* Sc₃InAl₂N₆ (Pmmm, orthorhombic): r2SCAN hole effective mass m_h* harmonically averaged over directions 0.400 mₑ